First-principles data

Q: What does r²SCAN give for a (010)-oriented C2 Hf3 N3 Ti2 surface (Imm2, orthorhombic) (6.7 Å thick)?
A: The nearest-neighbor distance averaged over all atoms is 2.164 angstrom, the film thickness (nucleus to nucleus) is 4.614 angstrom and the minimum nearest-neighbour distance is 2.083 angstrom.

Task: estimate the MACE-MPA-0 (machine-learned potential) result for a (110)-oriented In1 Ni1 Sc2 surface (P4/mmm, tetragonal) (11.2 Å thick).
Answer: surface formation energy 1.02 J m⁻²

Task: estimate the PBEsol result for a (110)-oriented Co1 Sc3 Zn2 surface (P4/mmm, tetragonal) (9.0 Å thick).
Answer: nearest-neighbor distance averaged over all atoms 2.656 angstrom, film thickness (nucleus to nucleus) 6.929 angstrom and minimum nearest-neighbour distance 2.458 angstrom

Q: What does r2SCAN+D3(BJ) give for a (100)-oriented F5 Rb2 Ti1 surface (Immm, orthorhombic) (10.0 Å thick) (remark: doubtful: it includes the strain energy of another functional's geometry)?
A: The surface formation energy is 0.49 J m⁻².

Q: What does HSE12s give for Co1 Ge1 Sc2 Si1 (C2/m, monoclinic)?
A: The cell volume per atom is 16.2 A^3/atom.

Q: What does BEEF-vdW give for a (110)-oriented Ag3 F8 Zn2 surface (C2/m, monoclinic) (11.1 Å thick) (remark: doubtful: it includes the strain energy of another functional's geometry)?
A: The surface formation energy is 0.16 J m⁻².

Task: estimate the r²SCAN result for the (100) surface of MgCd2S3 (Cmc21) (18.4 Å film).
Answer: surface formation energy 0.46 J m⁻²

Task: estimate the PBEsol result for the (001) surface of Ag2PO4 (Fddd) (8.9 Å film).
Answer: computed bandgap 0.00 eV

Q: What does EV93 give for BeCdPb2As4 (C2)?
A: The DOS near EF (about ±0.4 eV) is 0.112 states/eV per atom.

Q: What does HISS give for a (010)-oriented Cd1 Se6 Sn5 surface (C2/m, monoclinic) (12.5 Å thick)?
A: The ionisation energy is 5.06 eV.

Q: What does vdW-DF-cx give for a neutral Ag vacancy (V_Ag) (site 1 of 2) in Ag4 La1 Zn8 (C2/m, monoclinic) (26-atom supercell, referenced to the pure elements) (remark: doubtful: it includes the strain energy of another functional's geometry)?
A: The ΔEf is 1.06 eV.

Q: What does HSE06 give for a neutral Cl vacancy (V_Cl) in cubic perovskite TlMnCl3 (Pm-3m, cubic) (supercell size: 30 atoms) (remark: doubtful)?
A: The computed largest energy gap near the Fermi level is 3.569 eV, the computed energy of the lowest unoccupied state relative to the highest occupied state is 0.000 eV, the M_tot per cell is 0.500 μB and the largest atomic spin magnetic moment is 4.559 μB.